DFT results

Task: estimate the r2SCAN meta-GGA result for ErTl3 intermetallic (Pm-3m, #221).
Answer: principal component of the electric field gradient at the erbium site 0.00 ×10²¹ V/m², principal component of the electric field gradient at the thallium site 28.9 ×10²¹ V/m² and electric field gradient asymmetry η at the thallium nucleus 0.00

Q: What does r2SCAN+U+rVV10 give for sodium thallium manganese chloride (NaTl2MnCl6) (I4/m, #87)?
A: The shortest Mn–Cl bond length is 2.30 Å, the shortest Na–Cl bond length is 2.68 Å and the shortest Tl–Cl bond length is 3.27 Å.

Q: What does HSE06 hybrid DFT give for cesium yttrium neptunium selenide (Cs2YNpSe4) (P2/m, #10)?
A: The calculated E_g is 1.6 eV.

Task: estimate the r2SCAN meta-GGA result for Ca2Pd3Sb4 (I4/mmm).
Answer: reflectance dip wavelength 430 nm and reflectivity at the bottom of the spectral dip 33 %

Q: What does r2SCAN meta-GGA give for RhPd3In4 intermetallic (P4/mmm, #123)?
A: The In 5p orbital occupancy per atom is 2.1 and the normalized first moment of the occupied In 5p projected density of states about E_F is -4.02 eV.

Q: What does r2SCAN meta-GGA give for cobalt iridium phosphide (CoIrP) (F-43m, #216)?
A: The Fermi-level density of states g(E_F) in the presence of SOC is 0.35 per eV per atom and the cohesive energy E_c including the spin-orbit interaction is 5.26 eV atom⁻¹.

Task: estimate the r2SCAN+U result for lanthanum yttrium molybdenum oxide (LaY3Mo4O14) (P-1, #2).
Answer: electron effective mass m_e* at 7° to [110] 0.88 m₀, electron effective mass m_e* at 25° to [1−1−1] 2.2 m₀ and electron effective mass m_e* at 12° to [01−1] 4.8 m₀

Task: estimate the r2SCAN meta-GGA result for scandium nickel germanide (Sc9Ni5Ge8) (Immm, #71).
Answer: shortest Ni–Ge bond length 2.30 Å and shortest Sc–Ge bond length 2.71 Å

Q: What does r2SCAN meta-GGA give for Zr2Au3Zn3 intermetallic (R3m, #160)?
A: The imaginary part of the interband dielectric function at 3 eV is 16 and the imaginary part of the interband dielectric function at 5 eV is 9.8.

Q: What does r2SCAN meta-GGA give for Sr6MgGa2 (Immm)?
A: The V/N is 40 Å^3/atom.

Task: estimate the r2SCAN meta-GGA result for Hf2ZrCu6 intermetallic (P6/mmm, #191).
Answer: N_5d(E_F) of Hf in states/(eV·Hf atom) 0.79, N_4d(E_F) of Zr in states/(eV·Zr atom) 0.82 and N_3d(E_F) of Cu in states/(eV·Cu atom) 0.072

Q: What does r2SCAN meta-GGA give for Zr4GaSnC2 (P-6m2)?
A: The elastic tensor component C11 is 268 GPa, the elastic tensor component C12 is 74.1 GPa, the elastic tensor component C13 is 76.4 GPa, the elastic tensor component C33 is 249 GPa and the elastic tensor component C44 is 94.6 GPa.